Simulation summary

At the a collision-limit estimate on PBE0-D3(BJ) level, the gas-phase reaction Ni(CO)3(NH3) → Ni(CO)3 + NH3 (remark: not checked against measurements) shows a log10 k<sub>∞</sub> (s⁻¹), upper bound, 200 °C of 10.6, a log10 k<sub>∞</sub> (s⁻¹), upper bound, 300 °C of 11.7 and a log10 k<sub>∞</sub> (s⁻¹), upper bound, 400 °C of 12.5.